HSE06+D3 run on monoclinic B1 Br1 Cl1 I1 in P21/m, under biaxial strain of +1% in the (010) plane finished: lattice constant a = 6.782 Å, b-axis length = 7.309 Å, lattice parameter c = 6.819 Å, ρ = 2.827 g/cc, nearest-neighbor distance averaged over all atoms = 1.867 Å, distance from chlorine to the closest atom in its first coordination shell = 1.728 Å
DFT-LDA run on tetragonal Cu2 S4 Sn1 Zn1 in I-42m, uniaxial strain ε = +1.5% along [110] finished: energy difference ΔE with respect to the unstrained lattice = 1.203 meV atom⁻¹, uniaxial normal stress (compression negative) = 1.338 GPa
WC run on rhombohedral Al3 As4 Ga1 in R3m, under biaxial strain of -3% in the (0001) plane finished: energy difference ΔE with respect to the unstrained lattice = 21.38 meV atom⁻¹, average of the two in-plane principal stresses (tension taken as positive) = -5.175 GPa
GGA-PBEsol run on tetragonal Mg1 S1 Sn1 Te1 in P4/mmm, pressure: 2 GPa finished: atomic volume = 24 Å³ per atom
rVV10 run on triclinic C20H10N2 in P-1, pressure: 2 GPa finished: lowest Γ-point phonon frequency excluding acoustic modes (imaginary reported as negative) = 53.21 cm⁻¹
HSE06 hybrid DFT run on monoclinic As3 Ga2 In3 P2 in Cm finished: theoretical VBM–CBM gap = 1.1 eV
MS1 run on Mg2P2O7 in P21/c, on the lattice of Fe2P2O7 finished: harmonic mean of the directional hole effective masses = 3.243 m0
r2SCAN meta-GGA run on Au8In2Bi in P-1, +0.8% biaxial strain in the (100) plane finished: near-Fermi-level density of states (DOS, window half-width ≈ 0.4 eV) = 0.307 states/eV per atom
HSE06+D3 run on triclinic C7H7BrN2S in P-1, pressure: 3 GPa finished: longest Br bond length in the first coordination shell = 1.875 Å, ΔV/V = -15.32 %
GGA-PBEsol run on monoclinic Si2 Sr3 Zn4 in C2/m, pressure: 1.5 GPa finished: near-Fermi-level density of states (DOS, window half-width ≈ 0.2 eV) = 0.426 states/eV per atom
SG4 run on trigonal La1 Si2 Sr1 Zn2 in P-3m1 (remark: without LO-TO splitting) finished: top zone-centre optical mode = 322 cm⁻¹
r2SCAN meta-GGA run on TiNbN in P4/nmm, on the lattice of ZrNbN finished: bulk modulus B_0 = 121 GPa
r2SCAN meta-GGA run on orthorhombic Ca1 Ge1 Hg1 in Pnma finished: reflectance (589 nm) = 58.73 %, real refractive index (193 nm) = 1.089, k at 193 nm = 1.778
LDA (VWN) run on Cr2Fe in Fmmm finished: near-Fermi-level density of states (DOS, window half-width ≈ 0.2 eV) = 0.944 states/eV per atom, average Fermi velocity = 3.693 10⁵ m/s, electron spin polarization in an energy window around E_F = 5.70 %, maximum spin magnetic moment on a single atom = 1.732 μB
SevenNet-0 (machine-learned potential) run on Sr2Au3AlGe4 in P-4m2, -0.8% uniaxial strain along [001] finished: atomic volume = 22 Å³ per atom
PET-OMat-S (machine-learned potential) run on hexagonal Ce1 Ni1 Si1 in P63/mmc finished: formation enthalpy = -0.7 eV/atom
HSE06 hybrid DFT run on Pb4Sn2STe5 in P3m1 finished: theoretical VBM–CBM gap = 0.6 eV
HSE06 hybrid DFT run on tetragonal As2 Si1 Sn1 in I-42d (remark: doubtful: it includes the strain energy of another functional's geometry) finished: formation enthalpy = 0.1 eV/atom
SevenNet-0 (machine-learned potential) run on Al4Bi2SeS in I-4m2 finished: formation enthalpy = -0.1 eV/atom
GGA-PBEsol run on trigonal Ca1 Ge2 Mn2 Sc1 in P-3m1, ferromagnetic alignment finished: net spin moment = 1.0 Bohr magnetons per atom
GGA-PBEsol run on tetragonal Au1 Nb2 in I4/mcm finished: atomic volume = 18 Å³ per atom
r2SCAN meta-GGA run on hexagonal C1 Cr1 Nb1 Zr1 in P-6m2 finished: near-Fermi-level density of states (DOS, window half-width ≈ 0.2 eV) = 0.739 states/eV per atom, electron spin polarization in an energy window around E_F = -2.64 %, maximum spin magnetic moment on a single atom = 2.228 μB
GGA-PBEsol run on rhombohedral Cd2 Se1 Te1 in R3m finished: atomic volume = 31 Å³ per atom
optB88-vdW run on orthorhombic As1 O8 Sc2 V1 in Amm2, under biaxial strain of +2.25% in the (001) plane finished: theoretical lowest direct band-gap energy E_dir = 3.234 eV